1. LiBaSr3B3N6 [R-3m]: HSE06 calculated band gap Eg 3.37 eV
2. alpha-quartz GeO2 [P3121], -0.75% uniaxial strain along [1-100]: HSE06 calculated band gap Eg 5.54 eV [observed: unstrained GeO2 (hexagonal, quartz type, P3121): band gap 6.6 eV]
3. Sn4SSe2Te [No. 123]: WC calculated band gap Eg 0.00 eV
4. TaZrSe2 [No. 194]: HISS calculated band gap Eg 0.00 eV
5. KAlTe2 [No. 84]: DD-r2SCANH calculated band gap Eg 3.74 eV
6. KPH [No. 1], +1.5% uniaxial strain along [100]: r²SCAN (remark: doubtful: this method may have relaxed the cell to another structure than the given one) calculated band gap Eg 2.23 eV
7. A15 Cr3Ir: mBEEF calculated band gap Eg 0.00 eV [observed: band gap 0 eV (a metal, no gap)]
8. CdO (cadmium oxide) [No. 225], +2% biaxial strain in the (001) plane, other dimensions held: HSE06 (remark: doubtful) calculated band gap Eg 0.72 eV [observed: unstrained CdO (Fm-3m): optical gap 2.1 eV (mostly optical gaps, may exceed electronic gap)]